Computed values

hybrid DFT (HSE06) gives Se at the O position in HfZrO4 (HZO) [Cmmm] (on the 4j site with 2 Hf + 1 Zr neighbours at a mean 2.10 Å, with the pure elements as reservoirs) (remark: not checked against measurements) a formation energy with Fermi level in mid gap of 5.91 eV, a most stable charge with Fermi level in mid gap of 0.00 e, a formation energy with Fermi level at valence band top (charge +4) of -2.74 eV and a formation energy with Fermi level at valence band top (charge 0) of 5.91 eV.

DD-PBE0 on HSE06 geometries gives Ge at the La position in hexagonal lanthanum(III) oxide (charge -2, spin 1/2, about C1 symmetry, nucleus: O with 3 La at 2.24 to 2.33 Å, 2.66 Å from the atom with the most spin) (remark: this charge is never the stable one) an isotropic ¹⁷O hyperfine coupling a of -8.55 MHz, an axial ¹⁷O hyperfine coupling b (A∥ = a + 2b) of -5.72 MHz, a quadrupole coupling eQVzz/h of ¹⁷O of -1.33 MHz and a net spin on the atom (in its Voronoi cell) of 0.050 electrons.

DFT (r2SCAN) gives Zr at the Al position in indium aluminum arsenide (InAl3As4) [P-43m] (an ordered alloy) a distance from the Zr atom to its nearest neighbour, As (charge +1) of 2.61 Å, a displacement of the Zr atom from the lattice site (charge +1) of 0.02 Å, a distance from the Zr atom to its nearest neighbour, As (charge 0) of 2.63 Å and a displacement of the Zr atom from the lattice site (charge 0) of 0.02 Å.

CCSD(T)//ωB97X-D3(BJ) predicts that the gas-phase protolysis Co(CH2CHCH2)(CO)3 + HI → CoI(CO)3 + CH3CHCH2 (remark: the same calculation in ωB97M-V missed its lab check on transition metals' reaction enthalpies; a large T1 diagnostic) has a reaction enthalpy at 298 K of -27.7 kJ/mol.

HSE06 on r2SCAN geometries gives an O atom (bonded to 1 Ga and 2 Zn; 2.90 Å from the defect) at an O vacancy (charge 0; the missing O was bonded to 1 Ga and 3 Zn; nearest metals Zn at 1.4 Å, Ga at 1.6 Å, Zn at 2.4 Å, Zn at 2.6 Å and Zn at 3.3 Å) in amorphous InGaZnO_x (In/Ga/Zn molar ratio 1/3/6) (remark: such values missed their lab check; a learned potential made the glass; includes a lasting rearrangement of the glass) a quadrupole coupling C_Q of ¹⁷O of 5.77 MHz.

DFT (r2SCAN) predicts that an In atom (bonded to 6 O; 3.46 Å from the defect) at an O vacancy holding one H (charge -1; as H on metal; the missing O was bonded to 1 In, 1 Ga and 2 Zn; nearest metals Zn at 1.6 Å, Ga at 1.7 Å, Zn at 2.0 Å, In at 2.6 Å and Zn at 3.2 Å) in amorphous In-Ga-Zn oxide (In:Ga:Zn = 4:2:3) (remark: such values missed their lab check, which had only other elements; a learned potential made the glass; it may ionize in a larger cell; metals trap two of the electrons, and in HSE06 such forms are almost never as stable as charge +1) has a quadrupole coupling C_Q of ¹¹⁵In of -164 MHz and a field-gradient asymmetry η of 0.44.

DFT (r2SCAN) gives an ordered alloy formed by replacing 1 out of every 16 Mo atoms with Ag in Mo (molybdenum) [Im-3m] (neutral Mo15Ag cell of symmetry Pm-3m, in tension along [100], other stresses relaxed) a transverse strain (perpendicular to the load and to [010], at 1% tensile strain) of -0.3 %, a transverse strain (perpendicular to the load and to [010], at 2.5% tensile strain) of -0.7 %, a transverse strain (perpendicular to the load and to [010], at 5% tensile strain) of -1.4 %, a transverse strain (perpendicular to the load and to [010], at 7.5% tensile strain) of -2.1 %, a transverse strain (perpendicular to the load and to [010], at 10% tensile strain) of -2.9 % and a transverse strain (perpendicular to the load and to [010], at 11.2% tensile strain) of -3.3 %.

RPBE predicts that O grain boundary diffusion along the Σ9 (221)[1-10] symmetric tilt boundary in fcc Au (remark: the same calculation in r2SCAN missed its lab check) has an activation energy including any defect formation (along [1-10]) of 0.20 eV, an activation energy including any defect formation (along [11-4]) of 0.62 eV, an activation energy in the easiest direction minus the bulk's of -0.37 eV and an activation energy in the easiest direction minus the bulk's, plus the segregation energy of -0.67 eV.